Computed values

A Ga atom (bonded to 5 O; to 4 O without the defect; 3.33 Å from the defect) at an O vacancy (charge +2; the missing O was bonded to 1 Ga and 2 Zn; nearest metals Zn at 2.2 Å, Zn at 2.4 Å, Ga at 2.5 Å, Ga at 2.7 Å and Ga at 2.7 Å) in InGaZnO4 quenched into the amorphous state at 270 K ps⁻¹ was studied in LAK on r²SCAN geometries (remark: such values missed their lab check; a learned potential made the glass; includes a lasting rearrangement of the glass), where its ⁷¹Ga quadrupolar coupling constant C_Q equals 27.9 MHz.